| Compound | Space group | System | Functional | Remark | Calculated E_gap [eV] | observed |
|---|---|---|---|---|---|---|
| monoclinic cobalt diarsenide | - | shear strain of +1.5% between the [010] and [001] directions | r²SCANh | doubtful: the step to a band edge, which was taken from another method's bands, may not hold here | 0.62 | unstrained CoAs2 (P21/c): band gap = 0.35 eV (thermal gap, approximate) |
| tetragonal elemental silver (Ag) | I4/mmm, No. 139 | - | r2SCAN meta-GGA | - | 0.00 | Ag (phase not stated): band gap = 0 eV (a metal, no gap) |
| Sc2InN3 | P-3m1 | - | GW (G0W0@PBE) | - | 2.05 | - |
| orthorhombic HfO8Ti2V | Cmm2, No. 35 | biaxial ε_∥ = -0.5%, (100) plane | optB86b-vdW | - | 0.00 | - |
| rhombohedral Ca2MgO6Zn3 | R3, No. 146 | biaxial ε_∥ = -2%, (0001) plane | HSE06@PBE | - | 3.39 | - |
| PtSe4Zr | - | 2D slab | HSE03 | - | 0.64 | - |
| MgAlPO5 | P21/c | - | r2SCAN meta-GGA | - | 5.88 | - |
| beta-quartz silicon dioxide | - | biaxial ε_∥ = -1%, (0001) plane | HSE06@PBE | - | 7.45 | unstrained SiO2 (quartz, P3121): band gap = 9.0 eV (approximate) |